Computed values

amorphous InGaZnO4, H atom (of a hydroxyl; nearest O at 0.970 and 2.50 Å; its O has Zn at 1.96 Å (which has 4 O), Ga at 2.08 Å (5 O), Zn at 2.31 Å (5 O)) at interstitial H (charge -1; as a hydroxyl; nearest metals Zn at 2.4 Å, Ga at 2.4 Å, Zn at 2.7 Å, In at 3.1 Å and In at 3.3 Å) by r²SCAN (remark: such values missed their lab check, which had only other elements; a learned potential made the glass; metals trap two of the electrons, and in HSE06 such forms are almost never as stable as charge +1; includes a lasting rearrangement of the glass) → nuclear quadrupole coupling constant C_Q of ²H 0.292 MHz, quadrupolar asymmetry parameter ηQ 0.01